{"compound": "HfZnGa₂", "space_group": "P4/mmm, #123", "system": "neutral vacant Hf site, calculated in a cell of 32 atoms", "method": "r2SCAN", "mean outward shift of the defect site's first shell of neighbours [Å]": -0.105, "largest shift of a host atom [Å]": 0.117}
{"compound": "NaPdPS₄", "space_group": "Fmmm, #69", "system": "neutral vacant S site, calculated in a cell of 28 atoms", "method": "r2SCAN", "mean outward shift of the defect site's first shell of neighbours [Å]": -0.098, "largest shift of a host atom [Å]": 0.370}
{"compound": "Y₃GaO", "space_group": "Pm3̄m, #221", "system": "neutral Ga-on-Y antisite, calculated in a cell of 40 atoms", "method": "r2SCAN", "mean outward shift of the defect site's first shell of neighbours [Å]": 0.088, "largest shift of a host atom [Å]": 0.174}
{"compound": "InGa₂P₃", "space_group": "Pmn2₁, #31", "system": "neutral Ga-on-P antisite (next to 1 Ga and 3 In), calculated in a cell of 24 atoms", "method": "r2SCAN", "mean outward shift of the defect site's first shell of neighbours [Å]": 0.053, "largest shift of a host atom [Å]": 0.102}
{"compound": "Ge3Si", "space_group": "Pmmn", "system": "neutral Ge vacancy (next to 3 Ge and 1 Si), 32-atom cell", "method": "r2SCAN", "mean outward shift of the defect site's first shell of neighbours [Å]": -0.258, "largest shift of a host atom [Å]": 0.379}
{"compound": "Zn₃PBrI₂", "space_group": "Pm, #6", "system": "neutral vacant I site (3-fold site), calculated in a cell of 28 atoms", "method": "HSE06", "mean outward shift of the defect site's first shell of neighbours [Å]": -0.068, "largest shift of a host atom [Å]": 0.610}
{"compound": "Sc₂ZrAl₅", "space_group": "I4/mmm, #139", "system": "neutral Zr-on-Sc antisite, calculated in a cell of 32 atoms", "method": "r2SCAN", "mean outward shift of the defect site's first shell of neighbours [Å]": -0.006, "largest shift of a host atom [Å]": 0.024}
{"compound": "InGaBAs3", "space_group": "P1", "system": "neutral In-on-Ga antisite (site 1 of 2), 24-atom cell", "method": "r2SCAN", "mean outward shift of the defect site's first shell of neighbours [Å]": 0.095, "largest shift of a host atom [Å]": 0.106}